Simulation summary

| Formula | Space group | Case | Theory | Result |
|---|---|---|---|---|
| BiSc3Te2 (bismuth scandium telluride) | No. 71 | (010) facet, slab: large | RPBE | H adsorption energy (RPBE) 0.11 eV |
| LaGaBiSb (lanthanum gallium bismuth antimonide) | No. 20 | (131) facet | RPBE | H adsorption energy (RPBE) -0.32 eV |
| WRu3Si2 (tungsten ruthenium silicide) | No. 123 | (103) facet | RPBE | H adsorption energy (RPBE) -0.85 eV; adsorption energy of CO calculated with the RPBE functional -1.653 eV; RPBE adsorption energy difference ΔE_H − ΔE_CO 0.80 eV |
| ScRhGe (scandium rhodium germanide) | No. 62 | (101) facet | RPBE | H adsorption energy (RPBE) -0.58 eV; adsorption energy of CO calculated with the RPBE functional -1.766 eV; RPBE adsorption energy difference ΔE_H − ΔE_CO 1.18 eV |